Computed values

Formula  Space group  System  Theory  Result
BiGeS₄  P-1, no. 2  -  r2SCAN+rVV10  volume 26 Å³ per atom
Bi₂Li  C2/m, no. 12  -  r2SCAN+rVV10  density 8.09 g/cm³; energy above competing phases 119 meV/atom; cohesive energy 2.40 eV/atom; states at Fermi level 0.13 per eV per atom
Ta₅C₃  Cm, no. 8  -  r2SCAN meta-GGA  density 14.82 g/cm³; energy above competing phases -2 meV/atom; cohesive energy 8.54 eV/atom; states at Fermi level 0.24 per eV per atom
Fr3(TeO3)At  P3  (0001) surface  r2SCAN meta-GGA  surface energy 0.1 J/m²